According to DD-r2SCANH, C6F4S4 (P21/c) has a calculated band gap of 3.0 eV. At the r2SCAN meta-GGA level, ScPt6Cd (P4/mmm) shows a bulk modulus K of 214 GPa. At the r2SCAN+rVV10 level, α-SnSe (Pnma) shows a maximum distance from Sn to its first-shell neighbors of 2.776 angstrom. At the r2SCAN+rVV10 level, Ba2TiSnS6 (P4mm) (-2.4% biaxial strain parallel to (001)) shows a DOS within ~0.2 eV of EF of 0.214 states/eV per atom. At the DFT (PBEsol) level, Hf2V (C2/m) shows an average nearest-neighbor distance at the 8-coordinate V site of 2.792 angstrom. At the OFR2 level, Ta4Mo3Ir (Pmmm) (+2.4% biaxial strain in the (001) plane) shows a DOS within ~0.2 eV of EF of 0.567 states/eV per atom, an elastic strain energy of 20.35 meV atom⁻¹ and a direction-averaged in-plane stress σip (positive for tension) of 8.167 GPa. At the DFT-LDA level, CaO4 (P2/m) shows a DOS within ~0.2 eV of EF of 0.876 states/eV per atom. At the AM05 level, PbHg3Se3Te (Pmm2) (remark: doubtful: it includes the strain energy of another functional's geometry) shows an enthalpy of formation of -0.2 eV per atom. At the r2SCAN meta-GGA level, VWMoMn (P42/mmc) (ε_[001] = +0.5%, uniaxial) shows a mean transverse strain ε_trans of -0.118 %. At the r2SCAN meta-GGA level, Y6As2SbBi3 (C2/m) (at 3 GPa) shows a DOS within ~0.4 eV of EF of 0.129 states/eV per atom. According to MGGAC, CuScSe2 (P3m1) has an effective mass of electrons of 0.74 m_e. At the r2SCAN meta-GGA level, Na2Li2MgZnTe4 (Cm) (+3.6% uniaxial strain along [010]) shows a calculated smallest valence-to-conduction band gap at the same k-point of 1.502 eV. At the DFT (PBEsol) level, ordered In0.5Ga0.5Se0.25Te0.75 (R3m) (-3.6% biaxial strain parallel to (0001), zero out-of-plane strain) (remark: doubtful) shows a DOS within ~0.2 eV of EF of 0.357 states/eV per atom and an elastic strain energy of 25.98 meV atom⁻¹. According to r2SCAN+D3(BJ), NaNbS2 (P-6m2) has a reciprocal of the direction-averaged inverse hole effective mass of 0.644 m_e. At the PET-OMat-S (machine-learned potential) level, Sc2ZrTaN4 (P2/m) shows an enthalpy of formation of -1.8 eV per atom. At the mBEEF level, CoPtGeSi (Pmc21) shows a DOS within ~0.2 eV of EF of 0.193 states/eV per atom. At the SevenNet-l3i5+D3(BJ) (machine-learned potential) level, CsGaSe2 (C2/c) shows a bulk modulus K of 14 GPa. According to PET-OMat-S (machine-learned potential), Co2NiIn2 (R3m) has an elastic modulus C44 of 25.25 GPa, a Hill-averaged Poisson ratio of 0.391, a longitudinal acoustic velocity (polycrystalline average) of 4.074 km/s, an isotropic aggregate VS of 1.723 km/s and a Debye temperature (elastic) of 235.9 K. At the r2SCAN meta-GGA level, Sc4Hf2TlIn (P4/mmm) (+1.5% biaxial strain in the (001) plane) shows an εzz (z normal to the (001) plane) of -2.180 %. At the rev-vdW-DF2 level, Pb2SeBr2 (R-3m) (ε_[1-100] = -1.2%, uniaxial) shows a reciprocal of the direction-averaged inverse hole effective mass of 0.511 m_e, an elastic strain energy of 0.498 meV atom⁻¹ and a longitudinal stress in uniaxial tension (+) or compression (−) of -0.382 GPa. At the DFT (PBEsol) level, MnFe2CoNi (Fmm2) (ε_[010] = +1%, uniaxial) shows a DOS within ~0.2 eV of EF of 1.232 states/eV per atom, a spin polarization around the Fermi energy of -1.02 %, a largest on-site spin moment of 2.285 μB, an elastic strain energy of 0.512 meV atom⁻¹ and a longitudinal stress in uniaxial tension (+) or compression (−) of 1.425 GPa. According to PET-MAD-S 1.6 (machine-learned potential), MoV3S6Se2 (C2/m) has an enthalpy of formation of -0.8 eV per atom. At the SevenNet-l3i5 (machine-learned potential) level, PbMg7S6Se2 (P3m1) shows a mean atomic volume of 25 A^3/atom. Measurements on ZnSnSb2 (I-42d) find a = 6.273, c = 12.546 Å (chalcopyrite, 298 K) and a density of 5.752 g/cm³ (chalcopyrite, X-ray). According to r2SCAN meta-GGA, chalcopyrite ZnSnSb2 has a unit cell dimension a of 6.311 angstrom, a c-axis length of 12.67 angstrom, a ρ_calc of 5.627 g/cc, an average nearest-neighbor distance ⟨dNN⟩ of 2.693 angstrom, a minimum distance from Zn to its nearest neighbors of 2.645 angstrom and a maximum distance from Zn to its first-shell neighbors of 2.645 angstrom.